Calculated properties

When an O atom (bonded to 1 In and 2 Ga; 3.39 Å from the defect) at an O vacancy holding two H (charge +2; as one H on metal and a hydroxyl; the missing O was bonded to 3 In and 1 Zn; nearest metals Zn at 1.7 Å, In at 2.2 Å, In at 2.3 Å, In at 2.5 Å and Zn at 3.0 Å) in amorphous InGaZnO4 is calculated with DFT (r2SCAN) (remark: such values missed their lab check; a learned potential made the glass), the quadrupole coupling C_Q of ¹⁷O is 4.62 MHz and the field-gradient asymmetry η is 0.51.
When an O atom (bonded to 1 In and 2 Ga; 2.62 Å from the defect) at an O vacancy holding two H (charge 0; as two H on metals; the missing O was bonded to 1 Ga and 3 Zn; nearest metals Ga at 1.8 Å, Zn at 2.0 Å, Zn at 2.2 Å, Zn at 2.2 Å and Ga at 3.0 Å) in amorphous In-Ga-Zn oxide (In:Ga:Zn = 1:3:2) is calculated with HSE06 on r2SCAN geometries (remark: such values missed their lab check; a learned potential made the glass; the sign means little, as η is near 1), the quadrupole coupling C_Q of ¹⁷O is -4.92 MHz.
We ran HSE06 on r2SCAN geometries on an O atom (bonded to 2 In and 1 Ga at 1.90 to 2.16 Å) in amorphous 5:1:6 indium-gallium-zinc oxide (quenched sample no. 4, free of defects) (remark: such values missed their lab check; a learned potential made the glass) and found that its quadrupole coupling C_Q of ¹⁷O is 4.18 MHz.
We ran r2SCAN with semicore states on an O atom (bonded to 3 In at 2.08 to 2.17 Å) (the lower in coupling of 2 such) in amorphous In-Ga-Zn oxide (In:Ga:Zn = 10:1:1) (defect-free, quenched sample 4) (remark: such values missed their lab check; a learned potential made the glass) and found that its quadrupole coupling C_Q of ¹⁷O is 4.31 MHz.
When an O atom (bonded to 2 In, 1 Ga and 1 Zn at 1.88 to 2.27 Å) in amorphous In-Ga-Zn oxide (In:Ga:Zn = 3:1:2) (defect-free, quenched sample 4) is calculated with DFT (r2SCAN) (remark: such values missed their lab check; a learned potential made the glass; the sign means little, as η is near 1), the quadrupole coupling C_Q of ¹⁷O is -2.24 MHz and the field-gradient asymmetry η is 0.92.
We ran LAK on r2SCAN geometries on an O atom (bonded to 2 In and 2 Ga at 1.94 to 2.23 Å) in amorphous In-Ga oxide (In:Ga = 1:1) (defect-free, quenched sample 3) (remark: such values missed their lab check; a learned potential made the glass) and found that its quadrupole coupling C_Q of ¹⁷O is 2.26 MHz.
We ran HSE06 on r2SCAN geometries on an O atom (bonded to 3 In; 3.55 Å from the defect) at interstitial H (charge +1; as a hydroxyl; nearest metals In at 2.6 Å, In at 2.7 Å, In at 2.8 Å, In at 2.9 Å and In at 3.1 Å) in amorphous In2O3 (remark: such values missed their lab check; a learned potential made the glass) and found that its quadrupole coupling C_Q of ¹⁷O is 5.72 MHz.
When an O atom (bonded to 4 In; 3.86 Å from the defect) at an O vacancy (charge +2; the missing O was bonded to 3 In and 1 Ga; nearest metals In at 2.3 Å, In at 2.3 Å, Ga at 2.5 Å, In at 2.6 Å and In at 3.4 Å) in amorphous 5:1:3 indium-gallium-zinc oxide is calculated with HSE06 on r2SCAN geometries (remark: such values missed their lab check; a learned potential made the glass), the quadrupole coupling C_Q of ¹⁷O is 2.87 MHz.